Calculated properties

[r²SCAN+rVV10] 5-atom titanium cluster on the (111) surface of iridium, most stable structure that is 3D or stands on the surface: minimum Ti–Ti distance within the cluster = 2.65 Å, shortest interatomic distance to Ir in the surface = 2.36 Å, overall charge state of the cluster from Bader charge analysis = 4.13 e, cluster-projected net spin moment, Hirshfeld scheme = 3.8 μ_B, adhesion energy relative to the free cluster frozen in its supported geometry (positive = bound) = 19.19 eV
[r²SCAN+rVV10] cluster of 5 Ti atoms on the bare TaC(100) surface, most stable of the structures adsorbed flat: minimum Ti–Ti distance within the cluster = 2.79 Å, shortest interatomic distance to C in the surface = 1.98 Å, overall charge state of the cluster from Bader charge analysis = 3.09 e, cluster-projected net spin moment, Hirshfeld scheme = 5.5 μ_B, adhesion energy relative to the free cluster frozen in its supported geometry (positive = bound) = 15.90 eV
[r²SCAN+rVV10] 3-atom titanium cluster on the (100) surface of copper, most stable of the structures adsorbed flat: minimum Ti–Ti distance within the cluster = 2.47 Å, shortest interatomic distance to Cu in the surface = 2.47 Å, overall charge state of the cluster from Bader charge analysis = 2.07 e, cluster-projected net spin moment, Hirshfeld scheme = 4.0 μ_B, adhesion energy relative to the free cluster frozen in its supported geometry (positive = bound) = 8.61 eV
[r²SCAN+rVV10] Ti_5 cluster on monolayer WSe2, most stable of the structures adsorbed flat: minimum Ti–Ti distance within the cluster = 2.70 Å, shortest interatomic distance to Se in the surface = 2.38 Å, overall charge state of the cluster from Bader charge analysis = 3.65 e, cluster-projected net spin moment, Hirshfeld scheme = 0.0 μ_B, adhesion energy relative to the free cluster frozen in its supported geometry (positive = bound) = 6.28 eV
[r²SCAN+rVV10] a 6-atom Ti cluster on bare MgO(100), lowest heaped or upright form (remark: the program warned about an electronic state): minimum Ti–Ti distance within the cluster = 2.40 Å, shortest interatomic distance to O in the surface = 2.00 Å, overall charge state of the cluster from Bader charge analysis = 0.10 e, cluster-projected net spin moment, Hirshfeld scheme = 2.1 μ_B, adhesion energy relative to the free cluster frozen in its supported geometry (positive = bound) = 5.50 eV
[r²SCAN+rVV10] Ti_2/α-cristobalite SiO2(101) with 4.9 single Si–OH groups per nm², most stable of the structures adsorbed flat (remark: may include a change of the surface itself; an atom lies within the surface; the flat form isn't level): minimum Ti–Ti distance within the cluster = 2.40 Å, shortest interatomic distance to O in the surface = 2.02 Å, overall charge state of the cluster from Bader charge analysis = 2.14 e, cluster-projected net spin moment, Hirshfeld scheme = 1.7 μ_B, adhesion energy relative to the free cluster frozen in its supported geometry (positive = bound) = 3.12 eV
[r²SCAN+rVV10] Ti_6 cluster on a 1T-HfS2 monolayer, most stable of the structures adsorbed flat (remark: its magnetic state differs between methods): minimum Ti–Ti distance within the cluster = 3.15 Å, shortest interatomic distance to S in the surface = 2.25 Å, overall charge state of the cluster from Bader charge analysis = 6.38 e, cluster-projected net spin moment, Hirshfeld scheme = 5.7 μ_B, adhesion energy relative to the free cluster frozen in its supported geometry (positive = bound) = 16.94 eV
[r²SCAN+rVV10] 5-atom titanium cluster on the (110) surface of tungsten, most stable of the structures adsorbed flat: minimum Ti–Ti distance within the cluster = 2.78 Å, shortest interatomic distance to W in the surface = 2.58 Å, overall charge state of the cluster from Bader charge analysis = 3.35 e, cluster-projected net spin moment, Hirshfeld scheme = 1.1 μ_B, adhesion energy relative to the free cluster frozen in its supported geometry (positive = bound) = 19.44 eV